DFT results

Crystal; Symmetry; Method; Field gradient Vzz (Cu) [×10²¹ V/m²]; Field gradient's asymmetry (Cu); Quadrupole coupling size (Cu) [MHz]; Highest NQR line (Cu) [MHz]
La3Ni4Cu2; C2/m, No. 12; DFT (r2SCAN); 7.03; 0.50; 37.4; 19.4